Calculations on Ta5B6 [Cmmm, orthorhombic] with RPBE//rev-vdW-DF2 (remark: not checked against measurements) yield a ΔfG at T = 200 °C within the harmonic approximation of -0.774 eV/atom, a ΔfG at T = 300 °C within the harmonic approximation of -0.770 eV/atom and a ΔfG at T = 400 °C within the harmonic approximation of -0.767 eV/atom.

With RPBE on r2SCAN geometries, we obtain for the recoil ejection of H from the surface of β-Si3N4(0001) with 6.0 Cl and 6.0 NH per nm² (kick along the outward normal to the H atom, which has 1 H-N bond to the surface and lies 1.01 Å below the highest atom, 1.50 nm² cell at 0 K) (remark: not checked against measurements) an unrelaxed binding energy of H (cost of removal as a neutral atom, all atoms fixed) of 4.71 eV.

With ωB97M-V//ωB97X-D3(BJ), we obtain for the gas-phase reaction SnH2Cl⁻ → SnHCl⁻ + H (remark: not checked against measurements) a dissociation energy D_0 of 2.74 eV.

Calculations on the gas-phase dissociative electron attachment e⁻ + SbEtCl2 → SbCl2 + C2H5⁻ with ωB97M-V//ωB97X-D3(BJ) (remark: not checked against measurements) yield a 0 K thermochemical limit for the reaction of 2.64 eV.